Computed values

## Si(001) − 1 Si + 1 C + 2 F + 1 H (model 78123e)
r2SCAN results
total energy change from the initial state: -0.15 eV

## HfO2: polar orthorhombic HfO2 with 1 H added, in charge state +1, structure ba88db
PBEsol results
total energy change from the initial state: -0.55 eV